Calculated properties

## Al5PAs2Sb2 (Cm), -1.2% axial strain in the [001] direction
DFT-PBE results
maximum first-shell Sb–neighbour separation r_max: 2.662 Å
mean lateral strain ε_lat: 0.250 %

## InGa2Al2Sb5 (Imm2), -2% biaxial strain in the (100) plane
DFT-PBEsol results
maximum first-shell Sb–neighbour separation r_max: 2.772 Å
εzz (z normal to the (100) plane): 1.401 %

## Mn3Ta3Sb2 (Pmm2), biaxial ε∥ = +1.2%, (010) plane
DFT-PBE results
maximum first-shell Sb–neighbour separation r_max: 3.012 Å
εzz (z normal to the (010) plane): -0.702 %

## Al4P2AsSb (Cm), +1.5% axial strain in the [010] direction
DFT-PBE results
maximum first-shell Sb–neighbour separation r_max: 2.660 Å
mean lateral strain ε_lat: -0.366 %

## AlSb (Cmcm), +1.5% axial strain in the [010] direction
DFT-PBEsol results
maximum first-shell Sb–neighbour separation r_max: 2.844 Å
mean lateral strain ε_lat: -0.321 %

## Ni3Sn2Sb2 (C2/m), -2% biaxial strain in the (100) plane
DFT-PBEsol results
maximum first-shell Sb–neighbour separation r_max: 2.777 Å
εzz (z normal to the (100) plane): 2.300 %

## ZrBaSb6 (C2/m), biaxial ε∥ = -2.4%, (001) plane
DFT-PBE results
maximum first-shell Sb–neighbour separation r_max: 3.059 Å
εzz (z normal to the (001) plane): 2.870 %

## LiSbO2 (Pmma), biaxial ε∥ = +3%, (001) plane
DFT-PBE results
maximum first-shell Sb–neighbour separation r_max: 2.264 Å
εzz (z normal to the (001) plane): -2.566 %

## Ga5AsSb4 (Imm2), +1.5% axial strain in the [100] direction
DFT-PBE results
maximum first-shell Sb–neighbour separation r_max: 2.697 Å
mean lateral strain ε_lat: -0.370 %

## Ga8P3As2Sb3 (Pm), biaxial ε∥ = +2.4%, (100) plane
DFT-PBE results
maximum first-shell Sb–neighbour separation r_max: 2.721 Å
εzz (z normal to the (100) plane): -1.131 %

## TaSbO5 (Cmcm), under 6 GPa
DFT-PBE results
maximum first-shell Sb–neighbour separation r_max: 1.920 Å
ΔV/V: -8.380 %

## In2Al2AsSb3 (Imm2), at 1 GPa
DFT-r2SCAN results
maximum first-shell Sb–neighbour separation r_max: 3.037 Å
ΔV/V: -1.930 %

## Bi5SbSe4Te5 (Cm), biaxial ε∥ = -2.4%, (001) plane
PBE+D3(BJ) results
maximum first-shell Sb–neighbour separation r_max: 3.153 Å
εzz (z normal to the (001) plane): 2.684 %

## MoSb2 (Pnnm), biaxial ε∥ = +1.6%, (001) plane
DFT-PBEsol results
maximum first-shell Sb–neighbour separation r_max: 3.016 Å
εzz (z normal to the (001) plane): -4.778 %

## Al2GaAsSb2 (Imm2), under 1.5 GPa
DFT-PBEsol results
maximum first-shell Sb–neighbour separation r_max: 2.650 Å
ΔV/V: -2.428 %

## GaInAsSb (Pmm2), +1.2% axial strain in the [100] direction
DFT-PBE results
maximum first-shell Sb–neighbour separation r_max: 2.826 Å
mean lateral strain ε_lat: -0.285 %

## BiSbNb2Cl16 (C2), +2% axial strain in the [010] direction
PBE+D3(BJ) results
maximum first-shell Sb–neighbour separation r_max: 2.378 Å
mean lateral strain ε_lat: -0.670 %

## InSb (Pmmn), biaxial ε∥ = +0.5%, (100) plane
DFT-PBE results
maximum first-shell Sb–neighbour separation r_max: 3.107 Å
εzz (z normal to the (100) plane): -0.402 %

## In7Au4Sb (Amm2)
DFT-PBEsol results
maximum first-shell Sb–neighbour separation r_max: 2.852 Å

## GaInPSb (Pmm2), biaxial ε∥ = +1.2%, (100) plane
DFT-PBEsol results
maximum first-shell Sb–neighbour separation r_max: 2.773 Å
εzz (z normal to the (100) plane): -0.740 %

## Al4SbPAs2 (Pm), biaxial ε∥ = -1%, (001) plane
DFT-PBEsol results
maximum first-shell Sb–neighbour separation r_max: 2.610 Å
εzz (z normal to the (001) plane): 0.561 %

## Al3InSb4 (Amm2), +2% axial strain in the [001] direction
DFT-PBE results
maximum first-shell Sb–neighbour separation r_max: 2.837 Å
mean lateral strain ε_lat: -0.624 %

## Sn5SbAs6 (Cm), -1% biaxial strain in the (100) plane
DFT-PBE results
maximum first-shell Sb–neighbour separation r_max: 2.805 Å
εzz (z normal to the (100) plane): 0.961 %

## CdSb (Pbca), biaxial ε∥ = +1%, (001) plane
DFT-PBE results
maximum first-shell Sb–neighbour separation r_max: 3.208 Å
εzz (z normal to the (001) plane): -0.807 %

## Sb2Se3 (Pnma), -1.5% biaxial strain in the (100) plane
PBE+D3(BJ) results
maximum first-shell Sb–neighbour separation r_max: 3.060 Å
εzz (z normal to the (100) plane): 1.575 %

## Al2Ga4Sb2PN3 (Pm), +2.4% axial strain in the [001] direction
DFT-PBEsol results
maximum first-shell Sb–neighbour separation r_max: 2.775 Å
mean lateral strain ε_lat: -0.656 %

## KSbSe2 (P2/c), biaxial ε∥ = -4.5%, (100) plane
DFT-PBE results
maximum first-shell Sb–neighbour separation r_max: 2.908 Å
εzz (z normal to the (100) plane): 3.588 %

## GaIn5Sb6 (C2/m), under 0.5 GPa
DFT-r2SCAN results
maximum first-shell Sb–neighbour separation r_max: 3.090 Å
ΔV/V: -0.860 %